Relaxed structures from a DFT study of these cases:
- an O vacancy with added N near the interface of orthorhombic Hf0.5Zr0.5O2(100) on amorphous SiO2
- an O vacancy near the interface of orthorhombic Hf0.5Zr0.5O2(100) on amorphous SiO2

They can include metastable forms and reference structures, such as a clean host or a free molecule. Learned potentials proposed many of the starting structures, and made any amorphous part.

A periodic cell (Hf25NO173Si37Zr25, charge +5), relaxed in r2SCAN:
261
Lattice="11.3069 0 0 0.0483 11.343 0 0 0 25.8547" pbc="T T T"
O 11.166 10.272 -0.001
O 6.723 1.044 0.123
O 2.839 5.979 0.193
O 4.909 7.631 0.21
O 7.229 8.802 0.245
O 9.289 1.848 0.256
O 0.264 6.718 0.347
O 2.424 10.883 0.334
O 4.846 4.058 0.403
Hf 1.061 4.891 0.788
Zr 2.455 1.806 0.868
Zr 9.099 4.083 0.887
Hf 3.526 9.249 0.975
Zr 11.284 8.592 1.123
Zr 4.643 5.805 1.234
Zr 6.824 10.672 1.213
Hf 5.934 2.739 1.324
Hf 10.475 0.588 1.381
Hf 8.226 7.388 1.38
O 8.798 10.698 1.734
O 4.27 1.553 1.756
O 10.91 3.681 1.798
O 6.577 6.185 1.859
O 1.837 8.434 1.887
O 0.944 1.086 2.442
O 7.707 3.315 2.413
O 2.054 3.422 2.389
O 5.361 10.098 2.421
O 9.927 7.918 2.54
O 8.896 5.601 2.587
O 6.524 1.017 2.725
O 3.306 5.609 2.704
O 4.16 7.961 2.668
O 11.059 10.217 2.673
O 5.318 3.968 3.021
O 0.738 6.115 2.985
O 7.499 8.633 3.001
O 3.023 10.73 3.049
O 9.807 1.601 3.094
Zr 0.292 2.846 3.535
Zr 4.62 0.501 3.571
Zr 7.057 5.109 3.599
Zr 2.412 7.319 3.563
Zr 9.274 9.691 3.658
Hf 5.647 8.596 3.939
Hf 1.27 10.882 3.946
Hf 7.98 1.81 3.962
Hf 3.445 4.067 3.968
Hf 10.32 6.295 3.96
O 3.49 1.971 4.459
O 10.347 4.227 4.509
O 5.841 6.534 4.502
O 8.124 11.098 4.543
O 1.286 8.797 4.552
O 0.527 1.284 5.04
O 7.337 3.554 5.057
O 2.774 5.816 5.14
O 9.596 8.092 5.053
O 5.083 10.342 5.055
O 1.679 3.57 5.21
O 8.472 5.835 5.237
O 6.197 1.301 5.319
O 3.966 8.085 5.332
O 10.713 10.384 5.285
O 4.713 4.259 5.712
O 6.988 8.823 5.725
O 9.187 2.005 5.777
O 0.176 6.523 5.753
O 2.479 11.076 5.751
Zr 2.304 1.8 6.211
Zr 9.159 4.084 6.222
Zr 4.609 6.33 6.236
Zr 0.074 8.631 6.22
Zr 6.909 10.891 6.237
Hf 8.166 7.43 6.549
Hf 10.384 0.621 6.584
Hf 5.935 2.901 6.575
Hf 1.397 5.148 6.594
Hf 3.678 9.693 6.599
O 4.171 1.786 7.164
O 10.975 3.993 7.186
O 6.449 6.292 7.182
O 1.895 8.633 7.249
O 8.706 10.836 7.248
O 0.838 1.13 7.647
O 7.677 3.462 7.731
O 3.156 5.678 7.714
O 9.898 7.974 7.678
O 5.44 10.261 7.691
O 2.023 3.395 7.901
O 8.844 5.7 7.871
O 11.063 10.194 7.889
O 6.588 1.194 7.964
O 4.266 8.014 7.995
O 5.311 4.001 8.399
O 0.769 6.312 8.395
O 7.56 8.569 8.42
O 3.095 10.838 8.411
O 9.795 1.776 8.462
Zr 4.756 0.735 8.812
Zr 0.189 2.922 8.877
Zr 7.039 5.224 8.856
Zr 2.415 7.501 8.865
Zr 9.285 9.721 8.91
Hf 1.22 10.863 9.141
Hf 3.482 4.085 9.184
Hf 10.225 6.457 9.197
Hf 5.759 8.741 9.229
Hf 7.971 1.976 9.306
O 5.837 6.673 9.819
O 3.573 2.041 9.906
O 10.416 4.417 9.902
O 1.364 8.805 10.04
O 8.328 11.302 10.068
O 0.562 1.269 10.196
O 2.778 5.847 10.266
O 9.698 8.126 10.299
O 5.191 10.579 10.29
O 7.392 3.73 10.431
O 8.406 5.999 10.455
O 10.759 10.375 10.483
O 6.245 1.516 10.613
O 1.662 3.598 10.584
O 4.016 8.266 10.762
O 4.706 4.296 11.012
O 6.954 9.041 11.045
O 2.325 11.09 10.967
O 9.232 2.237 11.224
O 0.153 6.599 11.194
Zr 4.545 6.306 11.322
Zr 2.287 1.724 11.446
Zr 9.142 4.334 11.527
Hf 10.302 0.599 11.646
Zr 6.923 11.095 11.599
Zr 11.284 8.631 11.702
Hf 3.821 10.038 11.69
Hf 1.398 5.231 11.759
Hf 7.964 7.519 11.902
Hf 6.074 3.073 12.078
O 6.128 6.317 12.529
O 0.475 1.642 12.662
O 11.036 4.205 12.668
O 9.368 8.7 12.654
O 3.623 0.854 12.801
O 8.627 11.175 12.815
O 2.879 6.192 12.894
O 8.818 5.881 13.008
O 2.359 9.247 12.977
O 6.231 1.255 13.09
O 5.279 10.357 13.091
O 10.954 10.486 13.126
O 7.684 3.758 13.234
O 2.023 3.533 13.302
Si 0.43 3.01 13.512
O 4.628 3.351 13.465
Si 9.46 10.001 13.634
O 0.225 7.895 13.729
O 7.145 8.147 13.749
Si 4.931 0.519 13.765
Si 6.159 6.962 14.086
Si 8.109 5.03 14.242
N 2.193 9.531 14.242
Si 3.347 3.532 14.394
Si 3.252 6.406 14.511
O 4.627 7.261 14.509
O 2.837 10.369 14.77
O 11.181 2.747 14.932
O 6.793 5.726 14.906
Si 1.032 8.279 15.027
O 3.334 4.947 15.142
O 9.017 9.725 15.121
O 4.837 0.72 15.357
O 2.904 2.347 15.386
O 9.158 4.922 15.438
O 2.151 7.186 15.36
O 0.217 0.282 15.996
Si 11.042 1.806 16.256
O 9.542 7.437 16.345
O 0.713 9.097 16.334
Si 4.124 1.833 16.363
O 9.465 1.711 16.537
O 5.023 3.186 16.472
Si 8.928 8.949 16.58
Si 9.529 5.844 16.762
Si 0.104 10.417 17.093
O 7.462 3.192 17.218
O 10.923 5.172 17.245
O 7.452 8.953 17.256
O 0.529 2.64 17.378
O 9.917 9.894 17.457
Si 5.999 3.641 17.709
O 3.668 1.364 17.827
Si 8.642 2.284 17.816
O 8.532 5.677 17.978
O 6.018 5.207 18.122
Si 11.102 3.847 18.204
O 0.808 10.988 18.415
O 8.014 1.052 18.617
O 9.677 3.207 18.663
Si 6.907 8.882 18.834
O 5.546 2.738 18.959
Si 7.282 5.842 18.975
O 5.311 9.005 19.153
Si 4.255 1.831 19.311
O 7.246 7.396 19.341
O 0.706 4.226 19.44
O 1.222 6.851 19.726
O 7.704 10.005 19.665
Si 8.382 0.086 19.862
Si 0.227 10.827 19.947
O 10.016 11.29 19.957
O 4.737 0.527 20.096
O 0.345 9.255 20.202
O 3.277 2.652 20.318
O 7.477 5.022 20.344
Si 1.17 5.389 20.429
O 2.959 8.774 20.404
Si 1.464 8.188 20.619
Si 4.57 8.769 20.602
O 0.97 0.357 21.036
O 2.656 5.103 20.954
O 5.099 4.307 21.123
O 7.921 0.812 21.205
O 5.045 7.404 21.339
Si 3.589 3.876 21.375
Si 6.594 4.58 21.63
Si 4.682 0.141 21.679
O 0.178 5.443 21.711
O 5.032 9.907 21.664
O 7.233 3.223 22.208
O 1.12 7.852 22.17
O 3.238 0.402 22.297
Si 7.22 1.625 22.374
Si 1.663 0.602 22.463
O 5.723 1.034 22.535
O 6.471 5.741 22.762
Si 0.432 6.551 22.86
Si 5.411 6.965 22.854
O 3.415 3.598 22.972
O 1.377 2.083 23.07
O 1.209 10.893 23.615
O 8.085 1.365 23.735
O 4.061 6.601 23.677
O 10.365 6.76 23.675
O 6.126 8.164 23.717
O 1.551 6.104 23.941
Si 2.509 2.783 24.027
Si 2.791 6.877 24.655
O 3.297 1.674 24.905
Si 7.921 1.871 25.223
Si 10.142 6.421 25.244
O 2.596 8.411 25.162
Si 5.86 8.639 25.211
Si 1.125 11.086 25.195
O 1.872 3.534 25.39
O 10.635 4.745 25.444
O 7.426 3.373 25.617
O 5.188 10.067 25.617
O 0.595 1.21 25.758
O 8.611 5.881 25.825
O 9.652 7.98 25.838

A periodic cell (Hf25NO173Si37Zr25, charge +4, net moment 1 μB), relaxed in r2SCAN:
261
Lattice="11.3069 0 0 0.0483 11.343 0 0 0 25.8547" pbc="T T T"
O 11.168 10.266 0
O 6.72 1.044 0.134
O 2.841 5.978 0.195
O 4.912 7.631 0.231
O 9.287 1.852 0.268
O 0.272 6.724 0.348
O 7.23 8.805 0.256
O 2.421 10.884 0.343
O 4.845 4.06 0.407
Hf 1.061 4.899 0.818
Zr 2.442 1.806 0.885
Zr 9.095 4.086 0.906
Hf 3.528 9.258 1.006
Zr 11.279 8.593 1.138
Zr 6.819 10.672 1.231
Hf 5.924 2.739 1.337
Zr 4.639 5.801 1.253
Hf 10.47 0.586 1.391
Hf 8.22 7.386 1.392
O 8.792 10.701 1.738
O 4.261 1.553 1.763
O 10.904 3.676 1.807
O 6.575 6.181 1.866
O 1.835 8.428 1.886
O 0.937 1.082 2.446
O 7.698 3.309 2.422
O 2.042 3.414 2.399
O 5.346 10.088 2.425
O 9.918 7.915 2.549
O 8.889 5.597 2.593
O 6.509 1.012 2.736
O 3.281 5.598 2.701
O 4.148 7.952 2.687
O 11.049 10.216 2.677
O 5.307 3.977 3.02
O 0.723 6.109 2.978
O 7.489 8.637 3.004
O 3.013 10.722 3.042
O 9.798 1.596 3.101
Zr 4.608 0.495 3.587
Zr 0.28 2.839 3.555
Zr 7.052 5.106 3.616
Zr 2.399 7.312 3.579
Zr 9.265 9.69 3.674
Hf 7.97 1.804 3.98
Hf 3.435 4.063 3.981
Hf 10.309 6.294 3.975
Hf 5.64 8.59 3.956
Hf 1.262 10.876 3.956
O 3.487 1.968 4.463
O 10.338 4.226 4.514
O 5.833 6.528 4.505
O 1.265 8.792 4.54
O 8.111 11.093 4.548
O 0.52 1.276 5.043
O 7.324 3.548 5.063
O 2.763 5.809 5.137
O 9.579 8.09 5.057
O 5.07 10.338 5.063
O 1.674 3.558 5.216
O 8.464 5.832 5.245
O 6.193 1.294 5.333
O 3.965 8.076 5.347
O 10.706 10.381 5.289
O 4.706 4.253 5.713
O 0.17 6.522 5.746
O 6.975 8.823 5.723
O 2.475 11.07 5.742
O 9.18 2.003 5.779
Zr 2.299 1.79 6.234
Zr 9.145 4.08 6.239
Zr 0.058 8.632 6.234
Zr 4.596 6.321 6.254
Zr 6.895 10.886 6.263
Hf 10.374 0.616 6.602
Hf 5.915 2.889 6.598
Hf 1.382 5.139 6.6
Hf 8.147 7.436 6.567
Hf 3.666 9.689 6.618
O 4.16 1.78 7.177
O 10.964 3.986 7.185
O 6.434 6.295 7.186
O 1.891 8.614 7.21
O 8.694 10.835 7.243
O 0.826 1.13 7.647
O 7.662 3.459 7.734
O 3.143 5.669 7.704
O 9.884 7.972 7.672
O 5.427 10.258 7.713
O 2.01 3.393 7.903
O 8.827 5.699 7.873
O 11.043 10.202 7.901
O 6.563 1.192 7.983
O 4.242 8.019 8.03
O 5.3 4.017 8.398
O 0.752 6.299 8.378
O 7.53 8.578 8.415
O 3.07 10.844 8.388
O 9.784 1.781 8.456
Zr 4.734 0.71 8.859
Zr 0.186 2.906 8.888
Zr 7.024 5.229 8.868
Zr 2.382 7.5 8.862
Zr 9.26 9.719 8.935
Hf 3.473 4.087 9.194
Hf 10.213 6.459 9.199
Hf 1.215 10.837 9.176
Hf 7.962 1.975 9.317
Hf 5.728 8.761 9.282
O 5.843 6.681 9.847
O 3.559 2.056 9.895
O 10.412 4.412 9.89
O 1.312 8.81 9.94
O 8.316 11.316 10.044
O 0.56 1.255 10.211
O 2.773 5.862 10.263
O 9.654 8.116 10.279
O 5.126 10.572 10.35
O 7.388 3.737 10.436
O 8.402 5.987 10.449
O 10.742 10.367 10.514
O 6.218 1.543 10.619
O 1.657 3.597 10.585
O 4.058 8.273 10.843
O 4.678 4.295 11.004
O 6.973 9.064 11.023
O 2.399 11.108 10.954
O 9.231 2.24 11.219
O 0.137 6.589 11.173
Zr 4.528 6.314 11.348
Zr 2.303 1.71 11.456
Zr 9.15 4.337 11.524
Zr 6.881 11.132 11.595
Hf 10.289 0.592 11.669
Hf 1.39 5.232 11.751
Zr 11.249 8.612 11.752
Hf 7.937 7.52 11.875
Hf 3.763 9.998 11.888
Hf 6.078 3.131 12.096
O 6.134 6.202 12.535
O 1.93 9.05 12.486
O 9.313 8.723 12.64
O 0.477 1.634 12.674
O 11.041 4.201 12.658
O 3.666 0.895 12.827
O 8.583 11.196 12.81
O 2.866 6.163 12.906
O 8.848 5.905 12.997
O 6.264 1.363 13.119
O 5.441 10.451 13.065
O 7.735 3.773 13.242
O 10.89 10.51 13.164
O 2.029 3.518 13.294
Si 0.436 3.01 13.505
O 4.638 3.424 13.49
Si 9.399 10.014 13.633
O 7.085 8.113 13.698
Si 4.992 0.566 13.771
O 0.079 7.858 13.783
N 2.088 9.342 13.823
O 3.277 9.776 14.015
Si 6.156 6.895 14.073
Si 8.168 5.049 14.238
Si 3.336 3.536 14.4
Si 3.222 6.382 14.531
O 4.634 7.167 14.52
O 11.186 2.801 14.935
O 6.853 5.721 14.93
Si 1.073 8.326 14.922
O 8.942 9.732 15.117
O 3.265 4.928 15.182
O 2.114 7.177 15.343
O 4.849 0.713 15.368
O 2.914 2.337 15.385
O 9.22 4.948 15.436
O 0.263 0.353 15.977
O 0.847 9.204 16.222
Si 11.059 1.855 16.254
Si 4.131 1.83 16.361
O 9.559 7.462 16.367
O 9.484 1.736 16.549
O 5.031 3.184 16.482
Si 8.96 8.977 16.58
Si 9.552 5.871 16.766
Si 0.188 10.453 17.032
O 7.471 3.2 17.234
O 10.935 5.209 17.291
O 7.503 8.995 17.298
O 0.54 2.681 17.385
O 10.006 9.91 17.399
Si 6.003 3.644 17.715
O 3.673 1.372 17.832
Si 8.657 2.299 17.828
O 8.527 5.685 17.961
O 6.017 5.212 18.131
Si 11.11 3.872 18.226
O 0.868 11.004 18.384
O 8.031 1.062 18.631
O 9.686 3.223 18.682
Si 6.945 8.899 18.861
O 5.552 2.744 18.97
Si 7.29 5.849 18.969
O 5.348 9.026 19.179
Si 4.26 1.836 19.314
O 7.263 7.402 19.351
O 0.717 4.227 19.469
O 1.252 6.852 19.734
O 7.748 10.012 19.706
Si 8.426 0.099 19.87
Si 0.274 10.838 19.907
O 10.063 11.312 19.919
O 4.737 0.527 20.097
O 0.375 9.264 20.159
O 3.287 2.655 20.329
O 7.483 5.029 20.34
Si 1.188 5.396 20.445
O 2.982 8.78 20.418
Si 1.479 8.199 20.614
Si 4.592 8.78 20.618
O 1.008 0.345 21.027
O 2.673 5.106 20.973
O 5.113 4.298 21.149
O 7.989 0.825 21.224
Si 3.599 3.873 21.394
O 5.063 7.413 21.354
Si 6.612 4.585 21.633
Si 4.696 0.152 21.682
O 0.189 5.463 21.72
O 5.046 9.919 21.683
O 7.269 3.233 22.206
O 1.102 7.883 22.163
O 3.259 0.419 22.314
Si 7.253 1.635 22.376
Si 1.678 0.604 22.466
O 5.753 1.05 22.513
O 6.492 5.748 22.764
Si 0.437 6.576 22.865
Si 5.425 6.966 22.868
O 3.414 3.596 22.989
O 1.379 2.084 23.07
O 1.219 10.896 23.618
O 8.091 1.372 23.75
O 4.077 6.596 23.689
O 10.369 6.766 23.686
O 6.133 8.165 23.735
O 1.566 6.133 23.931
Si 2.501 2.784 24.044
Si 2.805 6.886 24.667
O 3.287 1.674 24.917
Si 7.918 1.875 25.24
O 2.619 8.42 25.167
Si 5.857 8.64 25.23
Si 1.126 11.084 25.201
Si 10.145 6.422 25.256
O 1.863 3.538 25.403
O 10.638 4.75 25.462
O 7.422 3.376 25.628
O 5.187 10.069 25.627
O 0.588 1.206 25.76
O 8.611 5.88 25.831
O 9.651 7.978 25.849

A periodic cell (Hf25NO173Si37Zr25, charge +5), relaxed in HSE06:
261
Lattice="11.3069 0 0 0.0483 11.343 0 0 0 25.8547" pbc="T T T"
O 9.658 7.963 0.001
O 11.184 10.245 0.024
O 6.738 1.035 0.146
O 2.85 5.963 0.188
O 4.922 7.622 0.225
O 9.297 1.848 0.261
O 7.236 8.806 0.256
O 2.433 10.879 0.344
O 4.877 4.077 0.41
O 0.271 6.713 0.354
Hf 1.065 4.883 0.796
Zr 2.445 1.786 0.874
Zr 9.102 4.078 0.899
Hf 3.529 9.234 0.98
Zr 11.279 8.57 1.145
Zr 4.645 5.801 1.244
Zr 6.821 10.665 1.23
Hf 5.936 2.739 1.332
Hf 10.47 0.572 1.388
Hf 8.221 7.379 1.389
O 4.256 1.576 1.774
O 10.903 3.706 1.822
O 8.786 10.704 1.754
O 6.568 6.191 1.882
O 1.832 8.446 1.9
O 0.93 1.084 2.445
O 7.702 3.32 2.42
O 2.038 3.41 2.395
O 5.358 10.105 2.434
O 9.913 7.918 2.549
O 8.88 5.601 2.601
O 6.51 1.02 2.733
O 3.291 5.608 2.696
O 4.147 7.965 2.682
O 11.044 10.208 2.684
O 5.317 3.989 3.019
O 0.734 6.146 2.994
O 7.496 8.648 3.001
O 9.809 1.612 3.091
O 3.021 10.755 3.063
Zr 0.28 2.837 3.536
Zr 4.61 0.502 3.571
Zr 7.049 5.107 3.603
Zr 2.402 7.314 3.563
Zr 9.262 9.687 3.663
Hf 5.642 8.597 3.947
Hf 7.976 1.807 3.967
Hf 3.438 4.064 3.964
Hf 10.311 6.293 3.97
Hf 1.264 10.876 3.953
O 3.508 1.977 4.479
O 10.361 4.233 4.524
O 5.853 6.538 4.517
O 1.303 8.799 4.569
O 8.137 11.103 4.555
O 0.533 1.282 5.037
O 7.34 3.555 5.056
O 2.776 5.817 5.133
O 9.596 8.093 5.055
O 5.082 10.349 5.059
O 1.682 3.562 5.207
O 8.476 5.828 5.244
O 6.212 1.298 5.329
O 3.983 8.082 5.35
O 10.716 10.377 5.284
O 4.717 4.271 5.703
O 6.995 8.84 5.717
O 9.197 2.02 5.77
O 0.182 6.539 5.75
O 2.482 11.088 5.758
Zr 2.303 1.797 6.206
Zr 9.156 4.08 6.219
Zr 4.607 6.319 6.229
Zr 0.069 8.63 6.215
Zr 6.903 10.889 6.234
Hf 8.157 7.432 6.548
Hf 10.382 0.62 6.578
Hf 5.929 2.901 6.575
Hf 1.389 5.146 6.586
Hf 3.673 9.692 6.605
O 4.158 1.809 7.181
O 10.964 4.011 7.194
O 6.434 6.313 7.192
O 1.88 8.658 7.264
O 8.694 10.857 7.253
O 0.833 1.137 7.636
O 7.669 3.474 7.723
O 3.146 5.685 7.703
O 9.89 7.983 7.67
O 5.434 10.272 7.688
O 2.008 3.401 7.895
O 8.824 5.71 7.869
O 11.05 10.203 7.875
O 6.572 1.206 7.962
O 4.245 8.029 8.012
O 9.799 1.795 8.449
O 5.309 4.022 8.388
O 0.763 6.325 8.381
O 7.556 8.592 8.406
O 3.098 10.853 8.422
Zr 4.749 0.737 8.807
Zr 7.028 5.231 8.85
Zr 2.4 7.497 8.85
Zr 0.185 2.918 8.864
Zr 9.275 9.725 8.889
Hf 1.217 10.85 9.134
Hf 3.478 4.076 9.177
Hf 10.216 6.453 9.188
Hf 5.755 8.746 9.231
Hf 7.968 1.984 9.294
O 5.852 6.686 9.83
O 3.571 2.029 9.921
O 10.427 4.421 9.901
O 1.367 8.796 10.041
O 8.36 11.323 10.075
O 0.567 1.262 10.175
O 2.776 5.851 10.251
O 9.683 8.131 10.279
O 5.199 10.591 10.285
O 7.395 3.743 10.414
O 8.41 5.996 10.447
O 10.754 10.366 10.442
O 6.256 1.526 10.594
O 1.667 3.588 10.572
O 4.033 8.274 10.769
O 4.706 4.315 10.985
O 6.967 9.062 11.031
O 2.287 11.064 11.003
O 9.227 2.257 11.204
O 0.145 6.605 11.177
Zr 4.531 6.316 11.307
Zr 2.267 1.708 11.44
Zr 9.14 4.338 11.512
Hf 10.266 0.591 11.6
Zr 6.917 11.113 11.586
Hf 1.385 5.226 11.735
Zr 11.241 8.637 11.65
Hf 3.829 10.054 11.692
Hf 7.934 7.516 11.897
Hf 6.072 3.094 12.053
O 6.103 6.298 12.52
O 0.443 1.644 12.622
O 11.034 4.208 12.659
O 9.362 8.669 12.661
O 3.627 0.838 12.787
O 8.607 11.159 12.795
O 2.874 6.162 12.876
O 8.813 5.881 12.99
O 6.242 1.291 13.059
O 5.337 10.403 13.055
O 10.925 10.493 13.064
O 7.693 3.765 13.207
O 2.705 9.206 13.2
O 2.013 3.492 13.276
O 4.612 3.344 13.432
Si 0.415 2.997 13.489
Si 9.451 9.992 13.61
Si 4.956 0.547 13.743
O 0.348 8.021 13.653
O 7.112 8.125 13.733
Si 6.139 6.934 14.078
Si 8.113 5.031 14.223
Si 3.336 3.508 14.367
N 2.369 9.554 14.381
Si 3.231 6.376 14.497
O 4.614 7.211 14.523
O 11.175 2.728 14.909
O 6.791 5.706 14.888
O 2.881 10.455 14.931
Si 1.097 8.322 15.006
O 3.298 4.916 15.119
O 9.018 9.722 15.101
O 4.893 0.756 15.334
O 2.121 7.145 15.346
O 2.924 2.324 15.368
O 9.155 4.937 15.425
O 0.205 0.29 16.005
Si 11.029 1.813 16.248
Si 4.149 1.84 16.348
O 9.519 7.44 16.339
O 0.708 9.106 16.312
O 9.455 1.723 16.533
O 5.022 3.203 16.472
Si 8.922 8.956 16.565
Si 9.516 5.851 16.756
Si 0.102 10.417 17.088
O 7.454 3.184 17.23
O 10.907 5.183 17.242
O 7.451 8.973 17.252
O 0.515 2.66 17.357
O 9.917 9.891 17.439
Si 5.994 3.645 17.712
O 3.689 1.36 17.807
Si 8.641 2.285 17.82
O 8.522 5.674 17.973
O 6.016 5.21 18.123
Si 11.091 3.857 18.195
O 0.799 10.979 18.416
O 8.035 1.052 18.631
O 9.674 3.212 18.658
Si 6.908 8.889 18.828
O 5.536 2.745 18.958
Si 7.278 5.846 18.972
O 5.314 9 19.155
Si 4.252 1.83 19.298
O 7.25 7.402 19.323
O 0.69 4.226 19.437
O 1.225 6.833 19.728
O 7.696 10.01 19.666
Si 8.389 0.081 19.873
Si 0.229 10.806 19.949
O 10.018 11.26 19.971
O 4.723 0.527 20.089
O 0.356 9.235 20.184
O 3.274 2.647 20.305
O 7.457 5.034 20.346
Si 1.165 5.377 20.432
O 2.964 8.745 20.404
Si 1.466 8.17 20.616
Si 4.572 8.764 20.603
O 2.649 5.082 20.95
O 0.966 0.321 21.053
O 7.939 0.808 21.218
O 5.091 4.288 21.154
Si 3.578 3.857 21.377
O 5.059 7.412 21.352
Si 6.589 4.577 21.634
Si 4.674 0.144 21.67
O 0.181 5.437 21.719
O 5.015 9.912 21.658
O 7.241 3.221 22.2
O 1.105 7.847 22.164
O 3.236 0.409 22.299
Si 7.223 1.625 22.374
Si 1.658 0.578 22.477
O 5.726 1.033 22.514
O 6.473 5.74 22.764
Si 0.432 6.548 22.863
Si 5.42 6.966 22.862
O 3.378 3.571 22.968
O 1.356 2.05 23.092
O 1.223 10.866 23.633
O 8.069 1.368 23.745
O 4.072 6.603 23.683
O 10.369 6.746 23.689
O 6.132 8.161 23.733
O 1.558 6.117 23.94
Si 2.488 2.76 24.037
Si 2.802 6.87 24.66
O 3.285 1.668 24.922
Si 7.926 1.866 25.237
O 2.617 8.399 25.175
Si 5.868 8.633 25.226
Si 1.132 11.064 25.21
Si 10.148 6.411 25.258
O 1.859 3.511 25.404
O 10.636 4.741 25.464
O 7.436 3.364 25.637
O 5.197 10.056 25.639
O 0.593 1.183 25.769
O 8.62 5.869 25.846
